Simulation summary

EAM (force field) predicts that L10 AuPd has a shear modulus (Hill average) of 37.73 GPa, a Young's modulus (Hill average) of 105.7 GPa and an energy of mixing from Au and Pd in the Fm-3m structure of -38.91 meV/atom.
MACE-MPA-0+D3(BJ) (machine-learned potential) gives monoclinic TeSeO$_{6}$ (P2$_{1}$/c) a shear modulus (Hill average) of 86.91 GPa, a Young's modulus (Hill average) of 210.2 GPa, a highest zone-centre vibration of the computed cell of 670.9 cm⁻¹, an energy of mixing from TeO3 and SeO3 in the Pnma structure of 0.654 meV/atom, a Poisson's ratio (Hill average) of 0.209 and a longitudinal speed of sound in a polycrystal of 6.480 km/s.
PET-MAD-S 1.6 (machine-learned potential) gives orthorhombic intermetallic La$_{3}$Pt$_{3}$In$_{2}$Ga (Amm2) a shear modulus (Hill average) of 35.23 GPa, a Young's modulus (Hill average) of 92.52 GPa, a highest zone-centre vibration of the computed cell of 157.8 cm⁻¹, an energy of mixing from LaPtIn and LaPtGa in the P-62m structure of -3.472 meV/atom, a Poisson's ratio (Hill average) of 0.313 and a longitudinal speed of sound in a polycrystal of 3.539 km/s.
PET-OMat-S (machine-learned potential) gives monoclinic In$_{4}$Mg$_{2}$SbAs (Cc) a shear modulus (Hill average) of 7.19 GPa, a Young's modulus (Hill average) of 19.88 GPa and a highest zone-centre vibration of the computed cell of 253.7 cm⁻¹.
PET-OMAD-S+D3(BJ) (machine-learned potential) gives tetragonal Zr$_{3}$HfSi$_{4}$Se$_{4}$ (I4mm) a shear modulus (Hill average) of 83.84 GPa, a Young's modulus (Hill average) of 205.3 GPa, a highest zone-centre vibration of the computed cell of 380.7 cm⁻¹, an energy of mixing from ZrSiSe and HfSiSe in the P4/nmm structure of 0.123 meV/atom, a Poisson's ratio (Hill average) of 0.225 and a longitudinal speed of sound in a polycrystal of 5.770 km/s.
SevenNet-l3i5 (machine-learned potential) gives monoclinic Ga$_{4}$In$_{2}$PSb$_{5}$ (Pm) a shear modulus (Hill average) of 18.41 GPa, a Young's modulus (Hill average) of 47.35 GPa, a highest zone-centre vibration of the computed cell of 308.9 cm⁻¹, a Poisson's ratio (Hill average) of 0.286, a Vickers hardness (empirical estimate) of 2.780 GPa and a longitudinal speed of sound in a polycrystal of 3.412 km/s.
PET-MAD-S 1.6+D3(BJ) (machine-learned potential) predicts that Cd2Mg2SSeTe2 (Pmm2) has a shear modulus (Hill average) of 15.26 GPa, a Young's modulus (Hill average) of 41.18 GPa, a highest zone-centre vibration of the computed cell of 319.7 cm⁻¹ and an energy of mixing from Cd4SSeTe2 and Mg4SSeTe2 in the Pmm2 structure of -1.377 meV/atom.
SevenNet-0+D3(BJ) (machine-learned potential) gives orthorhombic ordered Sc$_{0.8}$In$_{0.2}$N (Immm) a shear modulus (Hill average) of 103.4 GPa and a Young's modulus (Hill average) of 263.2 GPa.
PET-MAD-S 1.6 (machine-learned potential) predicts that Nb6Si2CN3 (Amm2) has a shear modulus (Hill average) of 92.49 GPa, a Young's modulus (Hill average) of 240.8 GPa, a highest zone-centre vibration of the computed cell of 541.1 cm⁻¹, a Poisson's ratio (Hill average) of 0.302, a longitudinal speed of sound in a polycrystal of 6.777 km/s and a transverse speed of sound in a polycrystal of 3.609 km/s.
PET-OMat-S (machine-learned potential) gives trigonal Ca$_{6}$As$_{3}$BrCl$_{2}$ (P31m) a shear modulus (Hill average) of 8.42 GPa, a Young's modulus (Hill average) of 23.24 GPa, a highest zone-centre vibration of the computed cell of 239.4 cm⁻¹, an energy of mixing from Ca2AsCl and Ca2AsBr in the P3m1 structure of 1.991 meV/atom and a Poisson's ratio (Hill average) of 0.381.
MACE-MPA-0 (machine-learned potential) predicts that monoclinic magnesium zinc oxide (Mg$_{5}$Zn$_{2}$O$_{7}$) (C2/m) has a shear modulus (Hill average) of 92.96 GPa, a Young's modulus (Hill average) of 232.2 GPa and a Poisson's ratio (Hill average) of 0.249.
MACE-MPA-0 (machine-learned potential) predicts that Sn2CGe (R3m) has a shear modulus (Hill average) of 24.99 GPa, a Young's modulus (Hill average) of 67.33 GPa, an elastic constant C11 of 105.8 GPa, an elastic constant C12 of 52.72 GPa, an elastic constant C13 of 56.73 GPa and an elastic constant C33 of 118.6 GPa.